DFT results

Al2VO5 (Cmcm), start: r²SCAN+U by G0W0 from r²SCAN+U -> band gap by G0W0 from r2SCAN+U 1.91 eV, least direct gap within one spin by G0W0 from r2SCAN+U 1.92 eV, splitting of the conduction edge between the spins by G0W0 from r2SCAN+U 0.72 eV, splitting of the valence edge between the spins by G0W0 from r2SCAN+U 2.29 eV